Within r2SCAN meta-GGA, Ti₂Ta₃Nb₂ (C2/m) is found to have a wavelength (dip in reflectance) of 540 nm and a reflectance (dip in reflectance) of 44 %.
Within r2SCAN+rVV10, KSn₃Br₇ (C2/m) is found to have a field gradient Vzz (K) of -1.75 ×10²¹ V/m², a field gradient's asymmetry (K) of 0.01, a quadrupole coupling size (K) of 2.56 MHz and a highest NQR line (K) of 1.28 MHz.
LaCoSb₃ (Pbcm) was studied in r2SCAN meta-GGA, where its nearest neighbours (Co–Sb) equals 2.57 Å, its nearest neighbours (Sb–Sb) equals 3.02 Å and its nearest neighbours (La–Sb) equals 3.28 Å.
AgSb₂S₄ (C2/c) was studied in HSE06 hybrid DFT, where its calculated band gap with spin-orbit coupling equals 0.00 eV.
Within r2SCAN+rVV10, CsSmMnSe₃ (Cmcm) is found to have a bulk over shear modulus of 1.56, a longitudinal sound speed of 3.12 km/s, a transverse sound speed of 1.83 km/s, a mean sound speed of 2.03 km/s, a Debye temperature of 192 K and a minimum lattice thermal conductivity of 0.38 W/(m K).
Sc2O2Se (P-3m1) was studied in r2SCAN meta-GGA, where its electron density of states mass equals 1.3 m_e, its effective density of conduction states at 300 K equals 3.6e+19 per cm³, its distance to the next conduction band equals 1.33 eV, its hole mass equals 0.61 m_e, its hole density of states mass equals 1.7 m_e and its effective density of valence states at 300 K equals 5.4e+19 per cm³.
CaRhAl₄Si₂ (P4/mmm) was studied in r2SCAN meta-GGA, where its volume equals 17.8 Å³/atom.
Within r2SCAN meta-GGA, Sc₅Rh₂In₄ (Pbam) is found to have a bulk modulus of 88 GPa.
Within r2SCAN meta-GGA, Ba₃Ga₃Si₂ (Cmcm) is found to have a mean interband ε2 from 800 to 2500 nm of 19.
FrBCl₄ (Pmn2₁) was studied in r2SCAN+rVV10, where its hole mass (along a) equals 2.5 m_e, its hole mass (along c) equals 7.9 m_e and its hole mass (along b) equals 12 m_e.
Sc4CoAu3 (P4/mmm) was studied in r2SCAN meta-GGA, where its calculated band gap equals 0.00 eV.
Within HSE06 hybrid DFT, KPb₂IO₆ (P2₁/c) is found to have a calculated least direct gap of 4.42 eV, a calculated band gap with spin-orbit coupling of 4.11 eV and a calculated least direct gap with spin-orbit coupling of 4.27 eV.
Within r2SCAN+rVV10, Eu(SH)Br (P6₃mc) is found to have an energy above hull of 76 meV/atom, a cohesive energy of 3.82 eV/atom and a density of 4.26 g/cm³.
Within r2SCAN meta-GGA, the 121Sb Mössbauer spectrum of HfTiSbP (P-3m1) is found to have an isomer shift against InSb (Sb) of 1.22 mm/s, a quadrupole coupling (Sb) of 2.38 mm/s, a field gradient Vzz (Sb) of -5.43 ×10²¹ V/m² and a field gradient's asymmetry (Sb) of 0.00.
CaRh₂Zn₃ (P6/mmm) was studied in r2SCAN meta-GGA, where its permittivity at 633 nm (ε1) equals -2.6 and its permittivity at 633 nm (ε2) equals 11.
Within r2SCAN meta-GGA, La₂NiGa₃ (Fmmm) is found to have a plasma frequency of 2.91 eV, a rms Fermi velocity of 2.72 ×10⁵ m/s, a resistivity times mean free path of 19.2 ×10⁻¹⁶ Ω m², a lowest plasma frequency of 2.63 eV, a highest plasma frequency of 3.09 eV and a resistivity times mean free path along best axis of 18.7 ×10⁻¹⁶ Ω m².